Simulation summary

compound  system  functional  remark  result
low-density a-InGaZnO4 (ρ = 5.24 g/cm³)  O atom (neighbours Ga at 1.84 Å (which has 4 O), In at 2.08 Å (5 O), In at 2.18 Å (5 O)), defect-free, melt-quenched sample 6, broadened by 1 eV, energy scale aligned to the experimental peak of ZnO  LAK with a full core hole on r²SCAN geometries  not checked against measurements; a learned potential made the glass  X-ray absorption cross-section σ at O K-edge peak 1 of 3 1.05 Mb; O K-edge absorption cross section at the 2nd of 3 peaks 1.01 Mb; maximum cross-section of the 3rd of 3 peaks in the O K-edge absorption spectrum 0.46 Mb
In-Zn-O in the amorphous phase (In:Zn at. ratio 1:5)  O atom (neighbours Zn at 2.01 Å (which has 4 O), Zn at 2.01 Å (4 O), In at 2.16 Å (5 O), In at 2.27 Å (6 O)), defect-free, melt-quenched sample 1, broadened by 1 eV, energy scale aligned to the experimental peak of ZnO  LAK with a full core hole on r²SCAN geometries  not checked against measurements; a learned potential made the glass  X-ray absorption cross-section σ at O K-edge peak 1 of 2 1.02 Mb; O K-edge absorption cross section at the 2nd of 2 peaks 0.96 Mb
amorphous In-Ga oxide (In:Ga = 2:1)  O atom (neighbours Ga at 1.95 Å (which has 4 O), In at 2.23 Å (6 O), In at 2.24 Å (5 O), In at 2.35 Å (6 O); 2.42 Å from the defect) at an O vacancy (charge 0; the missing O was bonded to 2 In and 1 Ga; nearest metals In at 1.9 Å, In at 2.1 Å, Ga at 2.2 Å, In at 3.6 Å and In at 3.6 Å), 1 eV broadening, energy scale calibrated to ZnO's measured peak  r²SCAN with half a core hole  not checked against measurements; a learned potential made the glass; it may ionize in a larger cell  X-ray absorption cross-section σ at O K-edge peak 1 of 3 1.44 Mb; O K-edge absorption cross section at the 2nd of 3 peaks 0.93 Mb; maximum cross-section of the 3rd of 3 peaks in the O K-edge absorption spectrum 0.43 Mb
a-In–Ga–Zn–O with cation ratio In:Ga:Zn = 5:1:6  O atom (neighbours In at 2.08 Å (which has 5 O), In at 2.21 Å (5 O), Zn at 2.22 Å (6 O), In at 2.40 Å (5 O)), defect-free, melt-quenched sample 7, broadened by 1 eV, energy scale aligned to the experimental peak of ZnO  r²SCAN with half a core hole  not checked against measurements; a learned potential made the glass  X-ray absorption cross-section σ at O K-edge peak 1 of 3 1.28 Mb; O K-edge absorption cross section at the 2nd of 3 peaks 0.77 Mb; maximum cross-section of the 3rd of 3 peaks in the O K-edge absorption spectrum 0.99 Mb
amorphous Ga-Zn oxide (Ga:Zn = 1:2)  O atom (neighbours Ga at 1.84 Å (which has 4 O), Zn at 1.88 Å (4 O), Zn at 1.90 Å (4 O)), defect-free, quenched sample 5, 1 eV broadening, energy scale calibrated to ZnO's measured peak  r²SCAN with a full core hole  not checked against measurements; a learned potential made the glass  X-ray absorption cross-section σ at O K-edge peak 1 of 4 1.17 Mb; O K-edge absorption cross section at the 2nd of 4 peaks 0.99 Mb; maximum cross-section of the 3rd of 4 peaks in the O K-edge absorption spectrum 0.55 Mb; peak absorption cross section σ_peak at the oxygen K edge (4th peak out of 4) 0.46 Mb
amorphous In-Ga-Zn oxide (In:Ga:Zn = 10:1:1)  O atom (neighbours Ga at 1.88 Å (which has 4 O), In at 2.10 Å (6 O), In at 2.25 Å (5 O), Zn at 2.44 Å (5 O); 3.33 Å from the defect) at an O vacancy (charge +2; the missing O was bonded to 3 In and 1 Ga; nearest metals Ga at 2.0 Å, In at 2.3 Å, In at 2.4 Å, In at 2.9 Å and In at 3.5 Å), 1 eV broadening, energy scale calibrated to ZnO's measured peak  r²SCAN with half a core hole  not checked against measurements; a learned potential made the glass; includes a lasting rearrangement of the glass  X-ray absorption cross-section σ at O K-edge peak 1 of 2 0.94 Mb; O K-edge absorption cross section at the 2nd of 2 peaks 1.21 Mb
In-Ga-O in the amorphous phase (In:Ga at. ratio 1:5)  O atom (neighbours Ga at 1.86 Å (which has 4 O), Ga at 1.87 Å (4 O), Ga at 1.94 Å (5 O)), defect-free, melt-quenched sample 3, broadened by 1 eV, energy scale aligned to the experimental peak of ZnO  LAK with a full core hole on r²SCAN geometries  not checked against measurements; a learned potential made the glass  X-ray absorption cross-section σ at O K-edge peak 1 of 4 1.05 Mb; O K-edge absorption cross section at the 2nd of 4 peaks 1.12 Mb; maximum cross-section of the 3rd of 4 peaks in the O K-edge absorption spectrum 0.99 Mb; peak absorption cross section σ_peak at the oxygen K edge (4th peak out of 4) 0.42 Mb
a-In–Ga–Zn–O with cation ratio In:Ga:Zn = 3:2:1  O atom (neighbours Ga at 1.94 Å (which has 5 O), Zn at 1.94 Å (4 O), In at 2.03 Å (5 O)), defect-free, melt-quenched sample 3, broadened by 1 eV, energy scale aligned to the experimental peak of ZnO  r²SCAN with a full core hole  not checked against measurements; a learned potential made the glass  X-ray absorption cross-section σ at O K-edge peak 1 of 3 1.18 Mb; O K-edge absorption cross section at the 2nd of 3 peaks 0.68 Mb; maximum cross-section of the 3rd of 3 peaks in the O K-edge absorption spectrum 0.63 Mb